According to r2SCAN, a defect pair of a native O interstitial and a native O interstitial in o-HfO2 in #29 (charge 0, at a 3-fold site of O, C1 symmetry, local vibrational mode: the highest of 2, mainly a stretch of O-O) has a mode kinetic energy fraction on O at 1.46 Å from the defect's O of 0.56 and a KE(O)/KE(mode) for one of the defect's two O atoms of 0.41. At the rev-vdW-DF2 level, Cl loss from adsorbed SiH3Cl to give SiH3* and Cl* on the Co/Si termination of CoSi(100) after preadsorption of 3.4 CO/nm² (1.17 nm² cell) (remark: not checked against measurements; it may split as it lands) shows a reaction energy E_rxn, non-interacting separate adsorbates of -0.14 eV.